Calculated properties

| Formula | Case | Method | Remark | Segregation energy relative to a substitutional site in bulk CuAl2 (negative = favorable segregation) [eV] |
|---|---|---|---|---|
| Si_Al substitutional defect at the (112) symmetric [1-10]-tilt grain boundary in θ-CuAl2 | replacing Al at the most open boundary site, coverage of one solute atom per 0.83 nm² | r2SCAN meta-GGA | not checked against measurements | 0.18 |